DFT results

| compound | space group | case | method | remark | result |
|---|---|---|---|---|---|
| K2HSBr | #11 | neutral S self-interstitial (S(i)), 40-atom supercell, referenced to the pure elements | GGA-PBEsol | - | formation energy 0.7 eV |
| Pt2S3Se | - | P substituting for S (site 3 of 3) in a sheet, 1 in 18 | HSE06 hybrid DFT | doubtful: it includes the strain energy of another functional's geometry | substitution energy 1.3 eV |
| SnZnSeTe | P63mc | sheet, 1 layer | HSE06+BSE | - | binding energy of the lowest direct exciton 0.449 eV; energy of the lowest bright exciton 1.825 eV |
| MnCo4In | F-43m | neutral Co-on-Mn antisite, 24-atom cell, from the pure elements | SevenNet-0 (machine-learned potential) | - | formation energy 0.6 eV |
| nickel arsenide sulfide (NiAsS) | #29 | (010)-oriented surface, 16.8 Å thick film | r2SCAN meta-GGA | - | density of states within about 0.2 eV of the Fermi level 0.592 states/eV per atom |
| InSb | - | (110) film, about 8 Å thick, with P for the outermost Sb | r2SCAN meta-GGA | - | work function 5.0 eV |
| Ti2TaNi | P4/mmm | - | GGA-PBEsol | doubtful: it relaxed to a cell whose proportions differ from the given one's by over 8% | density of states within about 0.2 eV of the Fermi level 0.950 states/eV per atom; mean Fermi velocity 3.066 10⁵ m/s; shear modulus (Hill average) 35.47 GPa; Young's modulus (Hill average) 99.18 GPa; elastic constant C11 244.5 GPa; elastic constant C12 108.0 GPa |
| YCuO3 | #62 | Ba-on-Y substitution (BaY), sublattice concentration 1/8 | r2SCAN meta-GGA | - | net spin moment of the cell 1 μB; largest spin moment on one atom 0.133 μB |
| (110) AuAg5 surface | #123 | 4.1 Å thick film | GGA-PBEsol | - | surface energy 1.2 J/m² |
| Ga3Al3P5Sb | #8 | Mg-on-Al substitution (MgAl) (site 1 of 3), sublattice concentration 1/9 | PET-MAD-S 1.6+D3(BJ) (machine-learned potential) | - | substitution energy 0.5 eV |
| PdPtSi4 | #43 | - | MACE-MPA-0 (machine-learned potential) | - | formation energy -0.4 eV per atom |
| (100) RuIr5 surface | #65 | 5.7 Å thick film | GGA-PBEsol | - | work function 5.4 eV |
| Au4In3SnSb4 | #8 | neutral In-on-Sb antisite defect (InSb) (site 2 of 4), 36-atom supercell, referenced to the pure elements | GGA-PBEsol | - | formation energy -0.5 eV |
| Ca4Mg | #87 | neutral Mg-on-Ca antisite defect (MgCa), supercell of 25 atoms | HSE06 hybrid DFT | - | density of states within about 0.4 eV of the Fermi level 0.831 states/eV per atom |
| AuAg5Zn6 | Cmmm | - | r2SCAN+D3(BJ) | doubtful: it includes the strain energy of another functional's geometry | formation energy -0.1 eV per atom |
| MgY3Cu8 | #8 | neutral Cu vacancy (VCu) (site 4 of 4), supercell of 36 atoms | HSE06 hybrid DFT | - | density of states within about 0.4 eV of the Fermi level 0.480 states/eV per atom |
| (100) LaZrNbN3 surface | #11 | 11.2 Å thick film | r2SCAN+SOC | - | work function 3.0 eV |
| HfCo2Al5 | #139 | Pt-on-Co substitution (PtCo), sublattice concentration 1/8 | HSE03 | - | density of states within about 0.4 eV of the Fermi level 0.280 states/eV per atom |
| Y3FeAg | - | (010) film, ≈8-Å-thick layer with the outermost Ag substituted by Zn, indices in the ordered crystal's lattice basis | GGA-PBEsol | - | work function 3.0 eV |
| Ti2Ir9Co | #123 | Ru-on-Ir substitution (RuIr) (site 1 of 4), sublattice concentration 1/36 | r2SCAN meta-GGA | not the ground state; doubtful | substitution energy 0.2 eV |
| ordered Sr0.5Ca0.5AgO2 | #2 | - | r2SCAN meta-GGA | - | mean distance from Ca to its 6 nearest neighbours 2.406 Å |
| Ba3Ti2SnO9 | Cmm2 | - | HSE06 hybrid DFT | - | lattice constant a 5.666 Å; lattice constant b 17.00 Å; lattice constant c 4.130 Å |
| Ni6InPdSn3Sb | #25 | - | HSE06 hybrid DFT | - | calculated band gap 0.0 eV |
| YScIrNi | F-43m | - | GGA-PBEsol | - | bulk modulus 131 GPa |